DFT results

Sn4As3 in R-3m, neutral Sn vacancy defect (3-fold site), periodic cell with 28 atoms; r2SCAN meta-GGA; density of states within about 0.4 eV of the Fermi energy 0.342 states/eV per atom
V in Im-3m; vdW-DF-cx; density of states within about 0.4 eV of the Fermi energy 1.563 states/eV per atom
molybdenum mononitride in P63/mmc, Ti substituting for Mo (site 1 of 2), doped at 1 in 16, biaxially strained by -0.8% in the (0001) plane; DFT-LDA; density of states within about 0.4 eV of the Fermi energy 0.357 states/eV per atom
AgAl in P-6m2, Si substituting for Al, 5.56% Si-doped, under -0.8% (0001) epitaxial strain; PBE+D4; density of states within about 0.4 eV of the Fermi energy 0.254 states/eV per atom
rock salt indium(III) nitride; WC (remark: doubtful); density of states within about 0.4 eV of the Fermi energy 0.031 states/eV per atom
Pd2AuSn2 in P3m1, Al substituting for Sn (6-fold site), 1 out of 12; GGA-PBE (remark: doubtful); density of states within about 0.4 eV of the Fermi energy 0.315 states/eV per atom
TaMoTe4, 2D sheet; PBEsol+SOC (remark: doubtful); density of states within about 0.4 eV of the Fermi energy 0.585 states/eV per atom
BeGeAs2 in R3m, Si substituting for Ge, 1 out of 7; r2SCAN meta-GGA; density of states within about 0.4 eV of the Fermi energy 0.045 states/eV per atom
bcc elemental iron in Im-3m, Pt on a lattice site, 1 out of 32; GGA-PBE; density of states within about 0.4 eV of the Fermi energy 0.910 states/eV per atom; electron spin polarization in an energy window around E_F 21.77 %; net spin magnetic moment per cell 71.34 μ_B; highest spin moment of any atom 2.392 μ_B
Sn2SSe2Te in P3m1, at a (0001) biaxial strain of -1%, indices referred to the ordered structure's axes; PBE+D3; density of states within about 0.4 eV of the Fermi energy 0.260 states/eV per atom
Fe7Co4Ni3 in P4/mmm, Cu substituting for Fe (site 3 of 4), 14.3% Cu doping; GGA-PBE; density of states within about 0.4 eV of the Fermi energy 0.909 states/eV per atom; electron spin polarization in an energy window around E_F -63.43 %; net spin magnetic moment per cell 24.97 μ_B; highest spin moment of any atom 2.762 μ_B
D022 ZrAl3 in I4/mmm, Hg substituting for Al (site 2 of 2), 1 in 27; GGA-PBEsol; density of states within about 0.4 eV of the Fermi energy 0.396 states/eV per atom